Simulation summary

Q: What does rev-vdW-DF2 give for Zr2NbSe2Te4 (space group P3m1, trigonal)?
A: The density of states within about 0.2 eV of the Fermi level is 0.461 states/eV per atom.

Task: estimate the HISS result for V6MnCo (space group Cmmm).
Answer: theoretical band gap 0.0 eV

Task: estimate the r2SCAN meta-GGA result for PdPt5 (space group C2/m) (remark: doubtful: it includes the strain energy of another functional's geometry).
Answer: energy of formation 0.0 eV/atom

Task: estimate the N12-SX result for Lu3ZnN (space group P4/mmm, tetragonal).
Answer: theoretical band gap 0.0 eV